* tetragonal PbTiO3(001) thin film (space group P4mm) with platinum (001) top and bottom electrodes shorted together, 9 cation planes thick, ending in PbO, fcc Pt strained to fit the film, abrupt single-domain model, planes counted from the interface that the polarization points away from: r²SCAN+rVV10 (remark: not checked against measurements) average Bader charge of the cations in cation plane 7 1.43 e, average Bader charge of the cations in cation plane 8 2.29 e, average Bader charge of the cations in cation plane 9 1.18 e
* SrVO3(001)/Pca2_1-Hf0.5Zr0.5O2(001)/SrVO3(001) heterostructure in short circuit with VO2 electrode termination at both interfaces, 8 cation planes thick, ordered alloy, cubic perovskite SrVO3 strained to fit the film, abrupt single-domain model, polarization counted from cubic fluorite, planes counted from the interface that the polarization points away from: r²SCAN+rVV10 (remark: not checked against measurements; the electrode is strained by up to 6.8%; an electrode reconstructed) average Bader charge of the cations in cation plane 7 2.68 e, average Bader charge of the cations in cation plane 8 2.65 e
* a shorted capacitor of polar (Pca21) Hf0.5Zr0.5O2 (001) between W(110) electrodes, 8 cation planes thick, ordered alloy, bcc W strained to fit the film, abrupt single-domain model, polarization counted from cubic fluorite, with 1/2 O removed for each outermost cation at its top interface, polarized toward the top interface, planes counted from the interface that the polarization points away from: r²SCAN+rVV10 (remark: not checked against measurements) average Bader charge of the cations in cation plane 7 2.65 e, average Bader charge of the cations in cation plane 8 2.09 e
* zero-bias junction of FE HfO2(001) (Pca2_1) with O-terminated RuO2(100) on both sides, 8 cation planes thick, rutile RuO2 strained to fit the film, abrupt single-domain model, polarization counted from cubic fluorite, planes counted from the interface that the polarization points away from: r²SCAN+rVV10 (remark: not checked against measurements; an electrode reconstructed) average Bader charge of the cations in cation plane 7 2.65 e, average Bader charge of the cations in cation plane 8 2.61 e
* a shorted capacitor of polar (Pca21) Hf0.5Zr0.5O2 (001) between Ti-ended TiN(111) electrodes, 8 cation planes thick, ordered alloy, rock-salt TiN strained to fit the film, abrupt single-domain model, polarization counted from cubic fluorite, polarized from bottom to top, with one O vacancy between cation planes 6 and 7 from the bottom, on a site that is fourfold in the bulk, one per 79 Å², neutral cell, planes counted from the interface that the polarization points away from: r²SCAN+rVV10 (remark: not checked against measurements; the film became distorted at an interface) average Bader charge of the cations in cation plane 7 2.39 e, average Bader charge of the cations in cation plane 8 1.96 e
* tetragonal KNbO3(001) thin film (space group P4mm) with aluminum (001) top and bottom electrodes shorted together, 16 cation planes thick, ending in NbO2 below and KO above, fcc Al strained to fit the film, abrupt single-domain model, polarized toward the top interface, planes counted from the interface that the polarization points away from: r²SCAN+rVV10 (remark: not checked against measurements; an electrode reconstructed) average Bader charge of the cations in cation plane 7 2.84 e, average Bader charge of the cations in cation plane 8 0.83 e, average Bader charge of the cations in cation plane 9 2.83 e, average Bader charge of the cations in cation plane 10 0.83 e, average Bader charge of the cations in cation plane 11 2.83 e, average Bader charge of the cations in cation plane 12 0.83 e
* a shorted capacitor of polar (Pca21) HfO2 (001) between V(110) electrodes, 8 cation planes thick, bcc V strained to fit the film, abrupt single-domain model, polarization counted from cubic fluorite, planes counted from the interface that the polarization points away from: r²SCAN+rVV10 (remark: not checked against measurements) average Bader charge of the cations in cation plane 7 2.64 e, average Bader charge of the cations in cation plane 8 2.04 e
* polar o-phase (Pca21) HfO2(001) with IrAl(110) top and bottom contacts shorted together, 8 cation layers in the film, IrAl (CsCl prototype) strained to the film's in-plane lattice, sharp-interface monodomain model, P defined with respect to cubic fluorite, layers indexed from tail to head of P: r²SCAN+rVV10 (remark: not checked against measurements) average Bader charge of the cations in cation plane 7 2.65 e, average Bader charge of the cations in cation plane 8 2.43 e
* metal–ferroelectric–metal stack (P4mm BaTiO3 (001) film, IrAl (001) electrodes with Ir termination, short-circuited), 16 cation planes thick, ending in TiO2 below and BaO above, CsCl-type IrAl strained to fit the film, abrupt single-domain model, polarized away from the top interface, planes counted from the interface that the polarization points away from: r²SCAN+rVV10 (remark: not checked against measurements; the electrode is strained by up to 6.2%) average Bader charge of the cations in cation plane 7 1.56 e, average Bader charge of the cations in cation plane 8 2.28 e, average Bader charge of the cations in cation plane 9 1.56 e, average Bader charge of the cations in cation plane 10 2.28 e, average Bader charge of the cations in cation plane 11 1.56 e, average Bader charge of the cations in cation plane 12 2.28 e
* tetragonal BaTiO3(001) thin film (space group P4mm) with platinum (001) top and bottom electrodes shorted together, 17 cation planes thick, ending in TiO2, at -1% biaxial strain, fcc Pt strained to fit the film, abrupt single-domain model, planes counted from the interface that the polarization points away from: r²SCAN+rVV10 (remark: not checked against measurements) average Bader charge of the cations in cation plane 7 2.29 e, average Bader charge of the cations in cation plane 8 1.56 e, average Bader charge of the cations in cation plane 9 2.29 e, average Bader charge of the cations in cation plane 10 1.56 e, average Bader charge of the cations in cation plane 11 2.29 e, average Bader charge of the cations in cation plane 12 1.56 e